| formula | case | theory | remark | equilibrium length of the newly formed Ge-Cl bond in the optimized product structure [angstrom] |
|---|---|---|---|---|
| Si0.5Ge0.5(100)-(2×1), with one Cl on each dimer atom | etch step (*Ge)GeCl3 → *GeCl + GeCl2(g) (GeCl2 leaving; once the site has reacted with 2 Cl2), at a site where one Ge atom starts bonded to Cl at 2.17, Cl at 2.17, Cl at 2.18, Ge at 2.57 Å, 1.22 nm² cell | r2SCAN+rVV10 | includes the strain of a crowded layer; one random arrangement of the alloy | 2.28 |